Task: estimate the r2SCAN meta-GGA result for cadmium replacing indium (site 2 of 2) in Zr3In (space group P63/mmc, hexagonal) (1 in 8).
Answer: substitution energy 0.84 eV

Q: What does HSE06 hybrid DFT give for silicon replacing gallium in InGaAs2 (space group R-3m, rhombohedral) (1 in 7) (remark: doubtful: it includes the strain energy of another functional's geometry)?
A: The substitution energy is 0.30 eV.